According to HSE06-D3(BJ)//r2SCAN+rVV10 with a ωB97M-V cluster correction, the etch step (*O)3Si(OCH3) + HF(g) + NH3(g) → (*O)2SiF(OCH3) + *OH + NH3(g) (HF breaking the Si-O back bond, with NH3 as the proton's relay) on α-SiO2 (cristobalite) (101) functionalized with 4.9 OCH3 groups per nm² (A_cell = 1.63 nm²) (remark: r2SCAN+rVV10 missed its lab check on barriers; a better way to the gas may need less) has a maximum energy increase from any state to any later state along the reaction path, counting desorption of 1.45 eV.
According to r2SCAN+rVV10, the reaction O-H* + Sn(iPr)(NMe2)3 → O-Sn(iPr)(NMe2)2* + HNMe2 (first ligand exchange) on hydroxylated wurtzite ZnO(0001) with 5.6 bridging OH/nm² (in-plane supercell area 1.08 nm²) (remark: this method missed its lab check on barriers; the path ends above the lowest product, and the step's own rise may be far lower; the polar slab has an unscreened field) has an energetic span δE, max(Ej − Ei) with state j after state i, desorption included of 0.75 eV.
According to BEEF-vdW on rescaled rev-vdW-DF2 geometries, O in-diffusion at the Si/Ti-terminated C54-TiSi2(131) surface (axes a < b < c, the most weakly bound atom of an adsorbed layer of 9.5 O atoms/nm² (7 per cell), with the others left on the surface, from its most stable site on the surface to that up to 2.15 Å deep) (remark: not checked against measurements) has an overall electronic energy barrier (w/o ZPVE) of 0.95 eV.
At the r2SCAN+rVV10 on rescaled rev-vdW-DF2 geometries level, O migration at Ru(10-10) (toward the bulk) (θ_O = 10.1 nm⁻² (7 atoms/cell), least-bound adatom, IS: lowest on-surface minimum, FS: lowest subsurface minimum at depth ≤ 2.15 Å, rest of the adlayer still adsorbed) (remark: not checked against measurements; a lower route may have been missed; the saddle leads to a state with another adatom moved) shows an overall electronic energy barrier (w/o ZPVE) of 2.74 eV.
At the HSE06-D3(BJ)//r2SCAN+rVV10 level, the ligand transfer F* + Si(CH3)3(NMe2) → NMe2* + SiF(CH3)3, which hands NMe2 to the added Al atom (originally bonded to 5 F) on α-AlF3(01-12) with a single AlF3 ad-unit (1.92 nm² slab cell) (remark: r2SCAN+rVV10 missed its lab check on barriers; the product has a lower form) shows a highest overall barrier between any state and a later state, with the desorption step counted of 2.29 eV.
According to ωB97M-V//r2SCAN+rVV10, the reaction O-H* + MoO2Cl2 → O-MoO2Cl* + HCl (first ligand exchange) on amorphous HfO2 surface with an OH density of 6.7 nm⁻² (in-plane supercell area 1.19 nm²) (remark: r2SCAN+rVV10 missed its lab check on barriers; one patch of a glass that a learned potential made; other bonds change too; the path ends above the lowest product, and the step's own rise may be far lower; the saddle may be that of another motion) has an energetic span δE, max(Ej − Ei) with state j after state i, desorption included of 1.32 eV.